- MgY3Sc3Se8 (R-3m), neutral Sc interstitial, 30-atom cell: DFT-r2SCAN maximum atomic displacement in the host lattice 0.119 Å
- triclinic Ga8Te3SeS4 (P1), neutral interstitial tellurium (Te(i)), 32-atom simulation cell: rVV10 maximum atomic displacement in the host lattice 1.103 Å
- tetragonal Ti2NiAl (P4/mmm), neutral hydrogen interstitial (H(i)), 32-atom simulation cell: DFT-r2SCAN maximum atomic displacement in the host lattice 0.055 Å
- triclinic Ga3AlN2Sb2 (P1), neutral antimony antisite on the gallium site (Sb(Ga)) (site 6 of 6), 32-atom simulation cell: DFT-r2SCAN maximum atomic displacement in the host lattice 0.291 Å
- Mo4SSe6Te (P3m1), neutral Te interstitial, 48-atom cell: r2SCAN+D3(BJ) (remark: doubtful: the cells may differ in a second way, such as a distortion that only some of them made, so their differences needn't come from the stated change) maximum atomic displacement in the host lattice 1.675 Å
- monoclinic VMo2NbS8 (Cm), neutral hydrogen interstitial (H(i)), 24-atom simulation cell: r2SCAN+D3(BJ) maximum atomic displacement in the host lattice 0.042 Å
- monoclinic Sc5CO5 (C2/m), neutral interstitial scandium (Sc(i)), 33-atom simulation cell: DFT-r2SCAN maximum atomic displacement in the host lattice 0.165 Å
- V2NbMoTe8 (Pmm2), neutral H interstitial, 24-atom cell: r2SCAN+rVV10 maximum atomic displacement in the host lattice 0.090 Å
- monoclinic Y3Pd8Cu (Cm), neutral carbon interstitial (C(i)), 36-atom simulation cell: DFT-r2SCAN maximum atomic displacement in the host lattice 0.595 Å
- tetragonal Tl2CrFeF6 (I4/mmm), neutral interstitial fluorine (F(i)), 30-atom simulation cell: DFT-PBEsol maximum atomic displacement in the host lattice 1.447 Å
- La2Pt3Zn4In (P-4m2), neutral La interstitial, 30-atom cell: DFT-r2SCAN maximum atomic displacement in the host lattice 1.400 Å
- cubic Cs2KTiF6 (Fm-3m), neutral fluorine-site vacancy (V(F)), 30-atom simulation cell: DFT-PBEsol maximum atomic displacement in the host lattice 0.058 Å
- monoclinic Ag9Cu3Sn4 (Pm), neutral hydrogen interstitial (H(i)), 32-atom simulation cell: DFT-r2SCAN maximum atomic displacement in the host lattice 0.181 Å
- cubic V15Ru (Pm-3m), neutral carbon interstitial (C(i)), 32-atom simulation cell: DFT-r2SCAN maximum atomic displacement in the host lattice 0.441 Å
- tetragonal In10Sn4Bi (I4/m), neutral interstitial bismuth (Bi(i)), 30-atom simulation cell: DFT-PBEsol maximum atomic displacement in the host lattice 2.806 Å
- tetragonal La4PdNi (P4/mcc), neutral interstitial lanthanum (La(i)), 24-atom simulation cell: DFT-PBEsol maximum atomic displacement in the host lattice 2.809 Å